Calculated properties

Ru2BiPb3 [C2/m] was studied in PET-MAD-S 1.6 (machine-learned potential) (remark: doubtful), where its formation energy equals 0.23 eV/atom. Pd7Cu4Ga [P-3m1] was studied in GAM (remark: doubtful: it includes the strain energy of another functional's geometry), where its formation energy equals -0.25 eV/atom. Within vdW-DF3-opt2, Ga8Mg [I4/mmm, No. 139] is found to have a formation energy of -0.03 eV/atom. Hf3MgN [Cmcm, No. 63] was studied in PET-OMAD-S (machine-learned potential), where its formation energy equals -0.77 eV/atom. Within OFR2, FeV3Ti2 [R-3m, No. 166] (remark: doubtful: it includes the strain energy of another functional's geometry) is found to have a formation energy of -0.15 eV/atom. ordered ZrIn0.5Al0.5 [I-4m2, No. 119] was studied in TM (remark: doubtful: it includes the strain energy of another functional's geometry), where its formation energy equals -0.38 eV/atom. Within PBEsol, Ba6Mg6As5PH6 [P31m] is found to have a formation energy of -0.85 eV/atom. Cu5Co4 [I4/mmm, No. 139] was studied in PBEsol, where its formation energy equals 0.14 eV/atom. Within MACE-MPA-0 (machine-learned potential), Al2GaB2N5 [Imm2, No. 44] is found to have a formation energy of -0.92 eV/atom. ScZrFeSi2 [C2/m] was studied in MS0 (remark: doubtful: it includes the strain energy of another functional's geometry), where its formation energy equals -0.67 eV/atom. Within GAM, InMoO4 [Cmmm, No. 65] (remark: doubtful: it includes the strain energy of another functional's geometry) is found to have a formation energy of -1.42 eV/atom. Within SCAN, NbAlO4 [P21212, No. 18] (remark: doubtful: it includes the strain energy of another functional's geometry) is found to have a formation energy of -3.11 eV/atom. NiMnSTe [R3m, No. 160] was studied in MACE-MPA-0 (machine-learned potential) (remark: doubtful: it includes the strain energy of another functional's geometry), where its formation energy equals -0.36 eV/atom. Ni4Au2Cu3 [C2/m] was studied in HSE06 (remark: doubtful: it includes the strain energy of another functional's geometry), where its formation energy equals -0.02 eV/atom. Cu4Ba3Sb4 [C2/m, No. 12] was studied in HSE06 (remark: doubtful: it includes the strain energy of another functional's geometry), where its formation energy equals -0.72 eV/atom. Within PBEsol, SrCsSbBr6 [P312, No. 149] is found to have a formation energy of -1.54 eV/atom. Within r2SCAN, V2Se3 [C2/m, No. 12] (remark: doubtful: it includes the strain energy of another functional's geometry) is found to have a formation energy of -0.81 eV/atom. Within r2SCAN, YAsO [Imm2, No. 44] is found to have a formation energy of -2.56 eV/atom. Sc2PBi [R-3m, No. 166] was studied in r2SCAN+SOC, where its formation energy equals -1.24 eV/atom. Within WC, W2Ba3O9 [R-3c, No. 167] (remark: doubtful: it includes the strain energy of another functional's geometry) is found to have a formation energy of -2.95 eV/atom. Within r2SCAN, Sr6SiSn2 [P-62m, No. 189] is found to have a formation energy of -0.62 eV/atom. Ga3AlLi2Sc4 [Amm2, No. 38] was studied in HSE06, where its formation energy equals -0.44 eV/atom. Within r2SCAN, Ni3C [R-3c] is found to have a formation energy of 0.05 eV/atom. Experiment gives Ni3C (hexagonal, R-3c) a formation enthalpy of 36 kJ/mol, or 0.0933 eV/atom (298 K). MnTiSb [P63/mmc, No. 194] was studied in PBEsol, where its formation energy equals -0.22 eV/atom.